DFT results

Compound & Space group & Method & Remark & Result \\
\hline
HoAu3Al7 & R-3c & r2SCAN, for the best-conducting or the mean polarisation & above a zero of ε1 at 0.74 eV that is too damped to count & energy ħω_pl of the lowest plasma resonance (highest-conductivity or mean polarisation) 15.61 eV \\
Ti$_2$HfC$_3$ & Immm, #71 & r2SCAN & - & photon-energy span of the hyperbolic band 0.00 eV; chroma C* 1; CIE L* 73; a* (+ red, − green) 1; b* (yellowness/blueness) 1; smallest principal plasma frequency ħω_p 3.67 eV \\